Compound & System & Method & Remark & Anisotropic ¹⁹³Ir hyperfine constant b (A∥ = a + 2b) [MHz] \\
\hline
zincblende SiC & Si-site Ir ($\mathrm{Ir_{Si}}$), 3C polytype, charge 0, spin 1/2, about Cs symmetry, nucleus: Ir with 4 C at 1.99 to 2.00 Å, part of the defect and with the most spin & DD-PBE0 on HSE06 geometries & transition-metal guests' couplings missed their lab check; probably depends on the cell's size; the orbital term is left out, and may be large; the isotropic part lacks core polarization & 11.5 \\